First-principles data

| crystal | space group | theory | remark | D(E) averaged from about 0.2 eV below to about 0.2 eV above EF [states/eV per atom] | spin polarization ratio near the Fermi energy [%] | highest spin magnetic moment among all atomic sites [Bohr magnetons] |
|---|---|---|---|---|---|---|
| AuCoP | F-43m | HSE12s | - | 0.348 | -6.16 | 2.022 |
| TiVZn₄ | #216 | HSE | not the ground state | 0.197 | -35.98 | 3.063 |